Computed values

Formula  Space group  Case  Method  Remark  Result
TaSi2  P6222  V migration by the vacancy mechanism, on Ta's site, paired with a vacancy of Ta  RPBE on r2SCAN geometries  not checked against measurements; an upper bound; activation energies built on it missed their lab check  migration barrier in all three dimensions 5.31 eV; energy of the highest solute–vacancy exchange transition state above the lowest-energy solute–vacancy pair 5.04 eV
water attack on the Si-O bond of Si(C6H5)(OH)2-OSiH3 that cleaves it with H3PO4 assistance, in aqueous solution (cluster model of a low-k dielectric or silane monolayer)  -  3 further explicit waters, etchant at 1 mol/L, associative path  PBE0-D3(BJ)/SMD//B3LYP-D4  this method missed its lab check; the change with temperature is unreliable  log10 k (Eyring, per bond, k in s⁻¹, 80 °C, 1 M etchant) -0.8; log10 k (Eyring, per bond, k in s⁻¹, 160 °C, 1 M etchant) -0.5
(2×2) reconstruction of clean InAs(111)B  -  reaction Sb(CH3)3(g) → Sb(CH3)2* + CH3* (dissociative adsorption) at two atoms of one trimer (bare As and bare As), 1.92 nm² cell  transition-state theory on HSE06-D3(BJ)//r2SCAN+rVV10  r2SCAN+rVV10 missed its lab check on barriers  decadic logarithm of the rate per available site in 1/s, from the gas phase over the barrier, at 1 Torr and 400 °C -9.6; decadic logarithm of the rate per available site in 1/s, from the gas phase over the barrier, at 1 Torr and 550 °C -7.1; decadic logarithm of the rate per available site in 1/s, from the gas phase over the barrier, at 1 Torr and 700 °C -5.4; base-10 logarithm of the rate constant (s⁻¹) at 400 °C, with the adsorbed state as the initial state -4.2; base-10 logarithm of the rate constant (s⁻¹) at 550 °C, with the adsorbed state as the initial state -0.7; base-10 logarithm of the rate constant (s⁻¹) at 700 °C, with the adsorbed state as the initial state 1.8
shorted capacitor of polar (Pca21) Hf0.5Zr0.5O2 (001) on Ti-ended TiN(111) and under Al(111)  -  8 cation planes thick, ordered alloy, rock-salt TiN and fcc Al strained to fit the film, abrupt single-domain model, polarization counted from cubic fluorite, polarized toward the top interface  r2SCAN+rVV10  the same calculation in HSE06 missed its lab check; the top electrode is strained by up to 6.9%; an electrode reconstructed  Schottky barrier for electrons Φ_Bn (P away from the contact) 1.04 eV; Φ_n (P pointing toward the interface) 1.74 eV; Schottky barrier for holes Φ_Bp (P away from the contact) 3.58 eV; hole Schottky barrier height with polarization pointing toward the interface 2.88 eV
hydroxylated (-111) face of monoclinic-phase HfO2 bearing 2.3 terminal and 2.3 bridging OH groups per square nanometer  -  surface Hf atom (bonded to 6 O, and to O of the adsorbate; 1.9 Å below the adsorbate-free surface's top heavy atom; one of 4 alike) beside intact adsorbed Cr(CO)6, coverage 0.76 per nm²  r2SCAN ΔSCF on r2SCAN+rVV10 geometries  its lab check passed, but had no case like this; its calibration, in a metal, may not carry over; a bond of the surface opens; less sure, as electrons probably drifted into a level that the hole pulls down; less sure for a transition metal in a compound  Hf 4f7/2 core ionization energy (relative to the vacuum level of the surface with no adsorbate, calibrated using one experimental peak) 21.41 eV
short-circuited Mo(110)/wurtzite Al0.67Sc0.33N(0001)/Mo(110) capacitor  -  8 cation planes thick, ordered alloy with zigzag chains of the rarer cation, bcc Mo strained to fit the film, single domain, with Y in place of all the outermost cations at its top interface, polarized toward the top interface, planes counted from the interface that the polarization points away from  r2SCAN+rVV10  not checked against measurements; an interface reacted  mean net Bader charge on the cations of cation layer 1 2.18 e; mean net Bader charge on the cations of cation layer 2 2.23 e; mean net Bader charge on the cations of cation layer 3 2.23 e; mean net Bader charge on the cations of cation layer 4 2.22 e; mean net Bader charge on the cations of cation layer 5 2.22 e; mean net Bader charge on the cations of cation layer 6 2.22 e
CHCCHCC(ad) → CCCHCC(ad) + H(ad) on Al/Co-terminated CoAl(110) precovered with 14.3 × 10¹⁴ Al atoms/cm²  -  0.91 nm² cell  harmonic transition-state theory on RPBE//rev-vdW-DF2  the surface itself rearranges  base-10 logarithm of the forward reaction rate constant in s⁻¹ at 200 °C -3.4; base-10 logarithm of the forward reaction rate constant in s⁻¹ at 300 °C -0.4; base-10 logarithm of the forward reaction rate constant in s⁻¹ at 400 °C 1.8; common logarithm of the rate constant of the back reaction in s⁻¹ per site, at 300 °C and unit coverages -3.4
bare (111)-oriented platinum surface  -  ordered monolayer of the carboxylic acid C13H23F3O2 (R-COOH → RCOO* + ½ H2, R = 12,12,12-trifluorododecyl), 5 molecules per nm², 1 per cell  BEEF-vdW on rev-vdW-DF2 geometries  not checked against measurements  ΔE_rxn per molecule (vs uncoated surface + gas, negative if favourable) -0.57 eV; surface work function prior to functionalisation 5.92 eV
Si  Fd-3m, cubic  Pd substituting for Si at the 30° Shockley partial, Burgers vector 1/6⟨112⟩, line along ⟨110⟩, glide plane (111), core structure: glide set, with its core atoms paired along the line, one defect per 15.4 Å of line  HSE06 on r2SCAN geometries  not checked against measurements  charge transition level ε(0/-1) in the bulk, relative to the VBM 0.87 eV
magnesium cluster containing 3 atoms, supported on cobalt(0001)  -  unreacted with the surface  r2SCAN+rVV10  this method missed its lab check; the program warned about an electronic state  relative energy of the upright or heaped isomer with respect to the flat-lying isomer 3.59 eV
hydroxylated α-Al2O3(0001) slab carrying 15.3 bridging OH groups per square nanometre  -  reaction O-H* + O-Zr(NEtMe)3* → (O)2Zr(NEtMe)2* + HNEtMe (later ligand exchange; following O-H* + Zr(NEtMe)4 → O-Zr(NEtMe)3* + HNEtMe; the grafted Zr is bonded to one O and two OH of the surface), 1.37 nm² cell  r2SCAN+rVV10  -  vacuum-referenced highest occupied level of the unreacted slab -4.56 eV; lowest unoccupied energy level of the starting slab with respect to vacuum -0.84 eV; Δμ_z per cell at the TS relative to the surface before reaction (z along the outward normal) 0.10 e Å
O-deficient site (V_O) with 2 H added, close to the a-HfO2/a-SiO2 interface  -  1.2 Å into the amorphous HfO2 from interface 1  hybrid DFT (HSE06)  one site in one model; a nearby site is lower; a lower state of another sort isn't counted; a lower structure may be missing; not checked against measurements  binding energy of 2 H relative to free atoms (positive = bound), in charge state +2 before and after 4.89 eV
O vacancy with added NH near the interface of amorphous HfO2 on single-layer WS2  -  1.1 Å into the amorphous HfO2 from interface 1  HSE06+D3(BJ)  one site in one model; shallow levels aren't counted; the passivant doesn't stay bonded at the defect  energetically favored charge state with E_F at the top of the valence band of monolayer WS2 2 e; stable defect charge at E_C − E_F = 0 in 1L WS2 0.00 e
the reaction NH3* + F* → NH2* + HF* on Rh(111) precovered with 11.9 F per nm²  -  1.01 nm² cell  RPBE//rev-vdW-DF2  the barrier may be too high, as the path starts above the reactants' lowest state; the saddle has no imaginary mode on a rigid slab; it binds differently on the clean surface  difference in gas-referenced transition-state energy between the covered and clean surfaces (covered − clean) 1.49 eV
TiBr4 on Si-terminated C54 TiSi2(111) with preadsorbed N(CH3)2 (3.7 nm⁻²)  -  1.36 nm² cell  optB88-vdW//rev-vdW-DF2  a rough estimate, and no saddle; the path's top lies elsewhere  penetration energy of the molecule through the preadsorbed layer vs. gas phase 0.20 eV
α-cristobalite SiO2(101) with 2.4 OSiMe3 and 2.4 OH per nm²  -  C atom (in a molecule with no bond to the surface; bonded to H, 2 C and Hf; one of 8 alike) of intact adsorbed Hf(MeCp)2Me(OMe), coverage 0.61 per nm²  PBEsol ΔSCF on r2SCAN+rVV10 geometries  not checked against measurements; one of several forms of this termination  core-level C 1s binding-energy shift (relative to C bonded to H, 2 C and Hf in gaseous Hf(MeCp)2Me(OMe), a mean over 8 such atoms) -0.85 eV
Al8SbAs7  F-43m  interstitial K, an ordered alloy, with the pure elements as reservoirs  r2SCAN with HSE06 band edges  a lower state may be missing; not checked against measurements  energy of defect formation with the Fermi level at the gap centre 2.32 eV; favoured charge state with the Fermi energy at the middle of the band gap 1 e
N in place of O at the 180° domain wall on (010) in polar orthorhombic (Pca21) HfO2  -  with the tetragonal pattern kept and the polar layers in register, at -2% biaxial strain across the polar axis, charge -1, defect at (0.25, 0.75, 0.25) of the non-polar parent's cell, 3-fold O site, one defect per 52 Å² of wall  PBEsol on r2SCAN+rVV10 geometries  not checked against measurements; uncorrected for its images' field, which can attract the wall  energy difference between the two domains (absolute value) 0.001 eV
GaF3(01-12) carrying one additional GaF3 formula unit  -  reaction Ga(HCOO)* + 2 F* → GaF2(HCOO)(g) at the added Ga atom (originally bonded to 6 F), 2.01 nm² cell  HSE06-D3(BJ)//r2SCAN+rVV10  not checked against measurements; a state may be metastable  desorption energy (E_des) of the etch product 2.71 eV
TiN  Fm-3m  ordered alloy with C on 1 of 8 N sites, neutral Ti8N7C cell of symmetry Fm-3m  RPBE  -  lattice constant a_avg expressed for the parent unit cell 4.283 Å
a shorted capacitor of polar (Pca21) Hf0.5Zr0.5O2 (001) between Ti-ended TiN(111) electrodes  -  8 cation planes thick, ordered alloy, rock-salt TiN strained to fit the film, abrupt single-domain model, polarization counted from cubic fluorite, polarized from bottom to top, with one O vacancy between cation planes 2 and 3 from the bottom, on a site that is fourfold in the bulk, one per 79 Å², neutral cell  r2SCAN+rVV10  not checked against measurements; the film became distorted at an interface  uncorrected energy cost of creating a vacancy, taking O2 at 0 K as the reference state 6.56 eV; Bader electron transfer from the defect to the bottom electrode atoms 0.01; excess Bader electron count due to the defect, summed over the top electrode's own atoms -0.01
2H-phase MoTe2 (P63/mmc) with 1.56% Br-for-Te substitution (dopant concentration 4.1×10²⁰ cm⁻³)  -  bulk layered crystal, periodic array of neutral dopants, at the undoped r2SCAN+rVV10 lattice, site symmetry 3m, no spin-orbit coupling  LAK on r2SCAN+rVV10 geometries  the same calculation in HSE06 missed its lab check; another form is close in energy, and other methods may prefer it  calculated host band gap change from the same number of free electrons alone (jellium countercharge, no dopant atoms) 0.001 eV
the reaction Al(iPr-amd)Cl2* → AlCl2* + iPr-amd* on Al/Cu-terminated θ-CuAl2(101)  -  iPr-amd: N,N'-diisopropylacetamidinate  rev-vdW-DF2  this method puts whole depositions too far uphill  reaction energy with each species adsorbed separately 0.22 eV
reaction Hf(NH2)CpCl* → Hf(NH2)(Cp)* + Cl* on Hf/N-terminated HfN(100)  -  -  optB88-vdW//rev-vdW-DF2  the same calculation in rev-vdW-DF2 missed its lab check  barrier height from the adsorbed reactant to the transition state 0.43 eV